[MACE-MPA-0 (machine-learned potential)] cubic AgCu₇ (Fm3̄m): wavenumber of the lowest-lying optical phonon at the Brillouin zone centre (negative if imaginary) = 83.41 cm⁻¹
[PET-MAD-S 1.6 (machine-learned potential)] monoclinic Ba₄SiBr₄ (C2/m): wavenumber of the lowest-lying optical phonon at the Brillouin zone centre (negative if imaginary) = 33.98 cm⁻¹
[r2SCAN meta-GGA] tetragonal Al₂Ge₂O₇ (P4₃2₁2): wavenumber of the lowest-lying optical phonon at the Brillouin zone centre (negative if imaginary) = -162.5 cm⁻¹, orientationally averaged electronic relative permittivity ε_r,∞ = 3.264, n_avg (long-wavelength limit, mean over directions) = 1.806, Δn (n_e − n_o) = 0.017
[SevenNet-0 (machine-learned potential)] cubic Ba₂RuZnO₆ (Fm3̄m) (remark: not the ground state): wavenumber of the lowest-lying optical phonon at the Brillouin zone centre (negative if imaginary) = 83.61 cm⁻¹
[SevenNet-l3i5 (machine-learned potential)] tetragonal AgFe₂SbTe₄ (I4̄2m) (remark: not the ground state; doubtful: it relaxed to a cell whose proportions differ from the given one's by over 8%): wavenumber of the lowest-lying optical phonon at the Brillouin zone centre (negative if imaginary) = 29.95 cm⁻¹
[r²SCAN+D3(BJ)] C7H10O5 (P1), at 4 GPa: wavenumber of the lowest-lying optical phonon at the Brillouin zone centre (negative if imaginary) = 105.2 cm⁻¹
[SevenNet-l3i5 (machine-learned potential)] tetragonal TaTiCo₄Al₂ (P4/mmm): wavenumber of the lowest-lying optical phonon at the Brillouin zone centre (negative if imaginary) = 62.56 cm⁻¹
[SG4] trigonal Ga₄Al₂As₃Bi₃ (P3m1): wavenumber of the lowest-lying optical phonon at the Brillouin zone centre (negative if imaginary) = 25.01 cm⁻¹
[PET-MAD-S 1.6 (machine-learned potential)] monoclinic K₂Te₅ (C2/m): wavenumber of the lowest-lying optical phonon at the Brillouin zone centre (negative if imaginary) = 47.86 cm⁻¹
[MACE-MPA-0 (machine-learned potential)] rhombohedral Fe₄CoGa₂ (R3̄m): wavenumber of the lowest-lying optical phonon at the Brillouin zone centre (negative if imaginary) = 120.0 cm⁻¹
[HSE06 hybrid DFT] tetragonal HfPt₂ (I4/mmm): wavenumber of the lowest-lying optical phonon at the Brillouin zone centre (negative if imaginary) = 89.28 cm⁻¹
[MEAM (force field)] orthorhombic Fe₃Al₂ (Fdd2): wavenumber of the lowest-lying optical phonon at the Brillouin zone centre (negative if imaginary) = -142.7 cm⁻¹
[DFT (PBEsol)] trigonal ScInSe₂ (P3̄m1): wavenumber of the lowest-lying optical phonon at the Brillouin zone centre (negative if imaginary) = 42.14 cm⁻¹
[SevenNet-0 (machine-learned potential)] tetragonal Ta₂Re (I4/mmm): wavenumber of the lowest-lying optical phonon at the Brillouin zone centre (negative if imaginary) = 86.79 cm⁻¹
[SevenNet-0 (machine-learned potential)] Gd4SnPTe2 (P2/m): wavenumber of the lowest-lying optical phonon at the Brillouin zone centre (negative if imaginary) = 45.11 cm⁻¹
[CHGNet 0.3.0+D3(BJ) (machine-learned potential)] InBiTa2O8 (I-4): wavenumber of the lowest-lying optical phonon at the Brillouin zone centre (negative if imaginary) = -78.82 cm⁻¹
[DFT-LDA] AlB2-type CrB2 (P6/mmm) (remark: doubtful): wavenumber of the lowest-lying optical phonon at the Brillouin zone centre (negative if imaginary) = 440.4 cm⁻¹
[r²SCAN+D3(BJ)] tetragonal CHN, 1.5 GPa: wavenumber of the lowest-lying optical phonon at the Brillouin zone centre (negative if imaginary) = 255.9 cm⁻¹
[PET-OMat-S (machine-learned potential)] cubic La₆In₂N (Fm3̄m): wavenumber of the lowest-lying optical phonon at the Brillouin zone centre (negative if imaginary) = 31.72 cm⁻¹
[HSE06+D3(BJ)] trigonal ReW₃Se₇Te (P3m1): wavenumber of the lowest-lying optical phonon at the Brillouin zone centre (negative if imaginary) = 21.04 cm⁻¹
[PET-MAD-S 1.6 (machine-learned potential)] tetragonal Y₂ScBN₄ (I4̄m2): wavenumber of the lowest-lying optical phonon at the Brillouin zone centre (negative if imaginary) = -426.7 cm⁻¹
[PET-OMat-S (machine-learned potential)] cubic Ir₇Sb (Fm3̄m): wavenumber of the lowest-lying optical phonon at the Brillouin zone centre (negative if imaginary) = 70.79 cm⁻¹
[PET-OMat-S (machine-learned potential)] triclinic Zr₁₀MnW (P1̄): wavenumber of the lowest-lying optical phonon at the Brillouin zone centre (negative if imaginary) = 52.35 cm⁻¹
[PET-OMAD-S (machine-learned potential)] Ti3GaC2 (P63/mmc): wavenumber of the lowest-lying optical phonon at the Brillouin zone centre (negative if imaginary) = 75.43 cm⁻¹
[DFT (PBEsol)] monoclinic Tl₂Al₂Se₃S (Pm): wavenumber of the lowest-lying optical phonon at the Brillouin zone centre (negative if imaginary) = 24.26 cm⁻¹, E_onset (α = 10 μm⁻¹) = 2.678 eV, reflectance at 589 nm = 25.52 %, n at 589 nm = 3.042, extinction coefficient at 589 nm = 0.000, extinction coefficient at 193 nm = 1.831
[PET-OMat-S (machine-learned potential)] tetragonal Ba₃PbS₄ (P4/mmm): wavenumber of the lowest-lying optical phonon at the Brillouin zone centre (negative if imaginary) = -94.94 cm⁻¹
[SevenNet-l3i5 (machine-learned potential)] spinel-type dilithium molybdate: wavenumber of the lowest-lying optical phonon at the Brillouin zone centre (negative if imaginary) = 108.9 cm⁻¹
[PET-OMAD-S (machine-learned potential)] hexagonal Pt₂Zn₄AlSi (P6̄m2): wavenumber of the lowest-lying optical phonon at the Brillouin zone centre (negative if imaginary) = 50.40 cm⁻¹
[r2SCAN meta-GGA] tetragonal Gd₄BiSbN₄ (P4/mmm): wavenumber of the lowest-lying optical phonon at the Brillouin zone centre (negative if imaginary) = 25.50 cm⁻¹
[r2SCAN meta-GGA] tetragonal MgIrLi₂ (P4/mmm): wavenumber of the lowest-lying optical phonon at the Brillouin zone centre (negative if imaginary) = 162.9 cm⁻¹
[SevenNet-0 (machine-learned potential)] orthorhombic TaMoIr₂Co₄ (Amm2): wavenumber of the lowest-lying optical phonon at the Brillouin zone centre (negative if imaginary) = 48.97 cm⁻¹
[DFT (PBEsol)] orthorhombic NbMo₃ (Immm): wavenumber of the lowest-lying optical phonon at the Brillouin zone centre (negative if imaginary) = 107.9 cm⁻¹